First-principles data

The (11-20) surface of IrPd5 [P-6m2] (8.2 Å film) was studied in r²SCAN, where its average DOS within approximately ±0.2 eV of the Fermi level equals 1.855 states/eV per atom.
WCo5 [P-62m] was studied in r²SCAN, where its average DOS within approximately ±0.2 eV of the Fermi level equals 0.958 states/eV per atom, its spin polarisation near the Fermi level equals -39.34 % and its highest spin moment of any atom equals 1.550 μ_B.
The (001) surface of Sb3Te2Se2 [C2/m] (14.3 Å film) was studied in GGA-PBEsol, where its average DOS within approximately ±0.2 eV of the Fermi level equals 0.439 states/eV per atom.
A (110) slab of TaNiGa (about 12 Å thick, with In for the outermost Ga) was studied in HSE, where its average DOS within approximately ±0.2 eV of the Fermi level equals 0.405 states/eV per atom.
The (110) surface of Co4NiAl5 [P4/mmm] (4.0 Å film) was studied in HSE, where its average DOS within approximately ±0.2 eV of the Fermi level equals 0.406 states/eV per atom.
The (110) surface of monoclinic SrCu3Ge2 [C2/m, monoclinic] (11.6 Å film) was studied in r2SCAN+D3(BJ)-ATM, where its average DOS within approximately ±0.2 eV of the Fermi level equals 0.442 states/eV per atom.
The (010) surface of monoclinic Y5HfN6 [C2/m, monoclinic] (5.1 Å film) was studied in r2SCAN+D3(BJ)-ATM, where its average DOS within approximately ±0.2 eV of the Fermi level equals 0.239 states/eV per atom.
Within r²SCAN, a (110) slab of ordered MgZr0.5Ti0.5 (about 8 Å thick) is found to have an average DOS within approximately ±0.2 eV of the Fermi level of 1.032 states/eV per atom.
Within GGA-PBEsol, YbGa2Al2 [I4/mmm] is found to have an average DOS within approximately ±0.2 eV of the Fermi level of 0.465 states/eV per atom.
Within GGA-PBEsol, the (110) surface of tetragonal Mg2NiAg [P4/mmm, tetragonal] (6.5 Å film) (remark: doubtful) is found to have an average DOS within approximately ±0.2 eV of the Fermi level of 0.480 states/eV per atom.
Within HSE, Zr3Ti3SiAs2 [P-62m] is found to have an average DOS within approximately ±0.2 eV of the Fermi level of 0.272 states/eV per atom.
The (100) surface of tetragonal VHfTaC3 [I4mm, tetragonal] (9.4 Å film) was studied in HISS+SOC, where its average DOS within approximately ±0.2 eV of the Fermi level equals 0.252 states/eV per atom.
tetragonal Mg2AuSn [P4/mmm, tetragonal] was studied in MS-B86bl (remark: doubtful), where its average DOS within approximately ±0.2 eV of the Fermi level equals 0.305 states/eV per atom.
Within GGA-PBEsol, the (111) surface of cubic Te [Pm-3m, cubic] (9.1 Å film) (remark: doubtful) is found to have an average DOS within approximately ±0.2 eV of the Fermi level of 0.704 states/eV per atom.
Ti2TaNbC4 [P4mm] was studied in HSE, where its average DOS within approximately ±0.2 eV of the Fermi level equals 0.201 states/eV per atom.
The (100) surface of tetragonal CaMgAg5 [I-4m2, tetragonal] (7.1 Å film) was studied in GGA-PBEsol (remark: doubtful), where its average DOS within approximately ±0.2 eV of the Fermi level equals 0.295 states/eV per atom.
The (100) surface of tetragonal Hf2PtSi2 [P4/mbm, tetragonal] (12.6 Å film) was studied in r2SCAN+SOC, where its average DOS within approximately ±0.2 eV of the Fermi level equals 0.380 states/eV per atom.
Within r²SCAN, the (11-20) surface of trigonal LaAl2Ge2 [P-3m1, trigonal] (6.4 Å film) is found to have an average DOS within approximately ±0.2 eV of the Fermi level of 0.328 states/eV per atom.
Within HSE, the (010) surface of orthorhombic SrAu3Sn3 [Pmmn, orthorhombic] (11.2 Å film) is found to have an average DOS within approximately ±0.2 eV of the Fermi level of 0.279 states/eV per atom.
Within GGA-PBEsol, the (0001) surface of hexagonal TiCo3 [P6_3/mmc, hexagonal] (18.5 Å film) is found to have an average DOS within approximately ±0.2 eV of the Fermi level of 1.209 states/eV per atom, a spin polarisation near the Fermi level of -50.28 % and a highest spin moment of any atom of 1.291 μ_B.
The (010) surface of orthorhombic BaSr2RhO5 [Immm, orthorhombic] (8.9 Å film) was studied in optPBE-vdW, where its average DOS within approximately ±0.2 eV of the Fermi level equals 0.339 states/eV per atom, its spin polarisation near the Fermi level equals -58.98 % and its highest spin moment of any atom equals 0.752 μ_B.
The (11-20) surface of Hf4C2AsS [P-6m2] (8.4 Å film) was studied in HSE, where its average DOS within approximately ±0.2 eV of the Fermi level equals 0.354 states/eV per atom.
The (001) surface of orthorhombic LaNiGe2 [Cmcm, orthorhombic] (6.3 Å film) was studied in r2SCAN+rVV10, where its average DOS within approximately ±0.2 eV of the Fermi level equals 0.776 states/eV per atom.
The (100) surface of orthorhombic BaPd2Al [Pmmn, orthorhombic] (4.3 Å film) was studied in GGA-PBEsol, where its average DOS within approximately ±0.2 eV of the Fermi level equals 0.271 states/eV per atom.
The (100) surface of tetragonal La3Ni2N3P2 [I4/mmm, tetragonal] (7.5 Å film) was studied in GGA-PBEsol, where its average DOS within approximately ±0.2 eV of the Fermi level equals 0.524 states/eV per atom.
The (001) surface of tetragonal ScMnGe [I4/mmm, tetragonal] (13.4 Å film) was studied in HSE (remark: doubtful: the cells may be in different spin or electronic states, so their differences needn't come from the stated change), where its average DOS within approximately ±0.2 eV of the Fermi level equals 0.422 states/eV per atom, its spin polarisation near the Fermi level equals -3.64 % and its highest spin moment of any atom equals 3.616 μ_B.
rhombohedral LaAgAl4Ge2 [R-3m, rhombohedral] was studied in HISS, where its average DOS within approximately ±0.2 eV of the Fermi level equals 0.172 states/eV per atom.
The (101) surface of NbRu5Al4 [P4/mmm] (8.9 Å film) was studied in HSE, where its average DOS within approximately ±0.2 eV of the Fermi level equals 0.284 states/eV per atom.
Within HSE, the (10-10) surface of trigonal Hg2NbF6 [P-31m, trigonal] (13.0 Å film) is found to have an average DOS within approximately ±0.2 eV of the Fermi level of 0.078 states/eV per atom.
The (110) surface of monoclinic Mn2Ag2AsS6 [C2/m, monoclinic] (10.1 Å film) was studied in LDA (remark: not the ground state), where its average DOS within approximately ±0.2 eV of the Fermi level equals 0.326 states/eV per atom, its spin polarisation near the Fermi level equals 6.84 % and its highest spin moment of any atom equals 3.574 μ_B.
Within GGA-PBEsol, the (010) surface of monoclinic In4Bi [C2/m, monoclinic] (9.4 Å film) is found to have an average DOS within approximately ±0.2 eV of the Fermi level of 0.511 states/eV per atom.
Within GGA-PBEsol, the (110) surface of MnCo2Ga3 [P4/mmm] (7.8 Å film) is found to have an average DOS within approximately ±0.2 eV of the Fermi level of 0.781 states/eV per atom, a spin polarisation near the Fermi level of -13.48 % and a highest spin moment of any atom of 3.103 μ_B.